Computed values

Within DFT (LDA), a neutral Cl self-interstitial in CsMnBiCl6 (P312) (27-atom supercell, elemental reference states) (remark: doubtful: it includes the strain energy of another functional's geometry) is found to have a formation energy of -0.6 eV.
A neutral Se-site vacancy (next to 1 Mg and 3 Zn) in ordered Mg0.2Zn0.8Se (I-4) (30-atom supercell, elemental reference states) was studied in DFT-r2SCAN, where its formation energy equals 3.9 eV.